Calculated properties

Formula & Symmetry & Method & Result & experiment \\
\hline
ordered Cs2AuSb0.5P0.5 & No. 38 & DFT-r2SCAN & mass per unit volume 5.747 g/cc; ⟨dNN⟩ 3.068 Å; a-axis length 7.038 Å; unit-cell edge length b 11.38 Å; lattice parameter c 7.783 Å; average bond length from Sb to its 2 closest atoms 2.681 Å & - \\
InAg2LaO4 & No. 164 & DFT-r2SCAN & mass per unit volume 6.435 g/cc; ⟨dNN⟩ 2.123 Å; a-axis length 3.567 Å; lattice parameter c 12.50 Å; mean distance d_avg of the 6 nearest atoms from the La site 2.376 Å & - \\
TiSrO3 & No. 148 & DFT-HSE06 & mass per unit volume 4.612 g/cc; ⟨dNN⟩ 1.997 Å; a-axis length 5.366 Å; lattice parameter c 15.90 Å; mean distance d_avg of the 6 nearest atoms from the Sr site 2.515 Å & TiSrO3 (Pm-3m): density 5.12 g/cm³ (293 K) \\
K4Ca4BiAs3 & I4mm & DFT-r2SCAN & mass per unit volume 2.946 g/cc; ⟨dNN⟩ 3.115 Å; a-axis length 7.328 Å; lattice parameter c 15.76 Å; average bond length from As to its 5 closest atoms 3.045 Å; average bond length from Bi to its 5 closest atoms 3.225 Å & - \\
AlGa5Sb5As & No. 156 & DFT-r2SCAN & mass per unit volume 5.273 g/cc; ⟨dNN⟩ 2.601 Å; a-axis length 4.269 Å; lattice parameter c 21.14 Å; mean distance d_avg of the 4 nearest atoms from the Sb site 2.640 Å & - \\
Cd2SnSSe2 & No. 156 & DFT-r2SCAN & mass per unit volume 6.295 g/cc; ⟨dNN⟩ 2.825 Å; a-axis length 4.057 Å; lattice parameter c 9.875 Å; mean distance d_avg of the 6 nearest atoms from the Sn site 2.933 Å & - \\
Ti2ZrS3Se3 & No. 156 & r2SCAN+D3(BJ) & mass per unit volume 4.445 g/cc; ⟨dNN⟩ 2.526 Å; a-axis length 3.560 Å; lattice parameter c 17.70 Å; mean distance d_avg of the 6 nearest atoms from the Ti site 2.478 Å & - \\
ZnBa2 & No. 38 & DFT-r2SCAN & mass per unit volume 4.020 g/cc; ⟨dNN⟩ 3.421 Å; a-axis length 5.497 Å; unit-cell edge length b 4.244 Å; lattice parameter c 12.04 Å; mean distance d_avg of the 7 nearest atoms from the Zn site 3.450 Å & - \\